Computed values

Crystal	Symmetry	Case	Functional	Remark	Result
Mg3Zn3Al4N8	C2	+3% uniaxial strain along [010]	r2SCAN meta-GGA	doubtful	hole effective mass (harmonic mean over directions) 1.206 m0
tetragonal NbSnPb$_{2}$O$_{6}$	P4/mmm	-	MACE-MPA-0 (machine-learned potential)	-	Voigt–Reuss–Hill shear modulus 56.50 GPa; Hill Young's modulus E$_{H}$ 148.5 GPa; c$_{11}$ 205.8 GPa; c$_{12}$ 110.6 GPa; c$_{13}$ 81.36 GPa; c$_{33}$ 237.7 GPa